Q: What does HSEsol give for K2ZrTaO6 (space group Fm-3m)?
A: The bulk modulus B is 181 GPa.

Task: estimate the SevenNet-l3i5 (machine-learned potential) result for tetragonal InCo4Sc5 (space group P4/mmm).
Answer: bulk modulus B 91 GPa

Task: estimate the EAM (force field) result for tetragonal Cu3Ag5 (space group I4mm).
Answer: bulk modulus B 129 GPa

Q: What does PET-MAD-S 1.6 (machine-learned potential) give for cubic NbPbS3 (space group Pm-3m)?
A: The bulk modulus B is 96 GPa.